tetragonal MnFe6Co (#139) / MEAM (force field) / total energy minus that of the P4/mmm configuration in which 0% of pairs are unlike: -1.383 meV per atom